First-principles data

- InF3 + Si2H6 → In(SiH3)F2 + SiH3F (silylation, gas phase): ωB97X-D3(BJ) ΔS_r(T = 298 K, P = 1 bar) 9.6 J/(mol K), change in zero-point energy on reaction 3.6 kJ/mol
- O-atom transfer RhCl(CO)2(g) + N2O(g) → RhOCl(CO)2(g) + N2(g): ωB97X-D3(BJ) ΔS_r(T = 298 K, P = 1 bar) 9.7 J/(mol K), change in zero-point energy on reaction -11.2 kJ/mol
- gas-phase reaction between AlH(CH3)2 and SiCl2 yielding the insertion product Al(SiHCl2)(CH3)2: ωB97X-D3(BJ) ΔS_r(T = 298 K, P = 1 bar) -148.4 J/(mol K), change in zero-point energy on reaction 10.3 kJ/mol
- reaction of RhCl(CO)2 with H2O2 to form Rh(OOH)(CO)2 and HCl in the gas phase: ωB97X-D3(BJ) ΔS_r(T = 298 K, P = 1 bar) -27.6 J/(mol K), change in zero-point energy on reaction -7.5 kJ/mol